{"compound": "Cl12F12K5LiSc6", "space_group": "P21", "method": "DFT (r2SCAN)", "volume [Å³ per atom]": 22.0}
{"compound": "AsPdY", "space_group": "P4/nmm", "method": "r2SCAN+rVV10", "net moment [μB per atom]": 0.00}
{"compound": "CO2W2", "space_group": "P-6m2", "method": "DFT (r2SCAN)", "volume [Å³ per atom]": 11.3}
{"compound": "TiC/2.1 nm HfO2/0.7 nm SiO2 (O-plane vacancies: 3, contact-plane vacancies: 4, 2nd plane: 2 N)", "method": "VASP (PBE)", "threshold voltage [V]": 0.751, "log10 of the gate leakage [A/cm²]": -8.70, "channel charge [10¹²/cm²]": 0.0819, "effective work function [eV]": 4.96}